Calculations on a (100) film of TiSi (about 7 Å thick) with r²SCAN yield a mean density of states in a window of roughly ±0.2 eV centred on EF of 0.587 states/eV per atom.